* tetragonal Ta₃B₂ (211) (P4/mbm, no. 127): PBEsol work function 4.16 eV
* YGa6 (P4/nbm), (201) surface: RPBE E_ad of H using RPBE 0.01 eV, energy of adsorption of OH (GGA-RPBE) -0.77 eV, RPBE adsorption energy of H relative to that of OH 0.78 eV
* monoclinic Zn₁₆NbW₇O₃₂ (C2, no. 5): r²SCAN+U G 45 GPa, Young's modulus of elasticity 116 GPa
* orthorhombic Hf₅Co₂Te₂ (Cmcm, no. 63): r2SCAN E_f -0.53 eV/atom
* anti-CdI2-type Ta₂C (0001): r²SCAN+rVV10 surface energy 3.44 J m⁻²
* tetragonal Li₂BaBi₂ (I4/mmm, no. 139): r2SCAN average vacancy-set energy 0.88 eV
* monoclinic Ta₂Te₃ (201̄) (C2/m, no. 12): r²SCAN+rVV10 surface energy 0.19 J m⁻²
* tetragonal Sc₅Pt₂Sb (I4/mcm, no. 140): PBEsol theoretical density 7.45 g cm⁻³, energy relative to competing phases 27 meV/atom, DOS(E_F) 0.73 per eV per atom
* tetragonal Ga₂GeTe (110) (I4̄2d, no. 122): RPBE (remark: on (110), C next to Ga, O to Ga and Ge) dissociative adsorption barrier of gas-phase CO₂ (RPBE) 1.862 eV, RPBE dissociative adsorption energy of CO₂ (adjacent fragments) 1.23 eV, RPBE transition-state energy for CO₂ dissociation 1.86 eV
* tetragonal Ce₂Cu₂As₃O (104) (P4/nmm, no. 129): RPBE E_ad of O using RPBE -1.756 eV, energy of adsorption of OOH (GGA-RPBE) 1.56 eV, RPBE adsorption energy of O relative to that of OOH -3.32 eV
* rhombohedral Pb₃GeI₈ (R3̄m, no. 166): r²SCAN+rVV10 G 8 GPa, Young's modulus of elasticity 20 GPa
* tetragonal Ba₂LuO₄ (I4/mmm, no. 139): r2SCAN G 47 GPa, Young's modulus of elasticity 121 GPa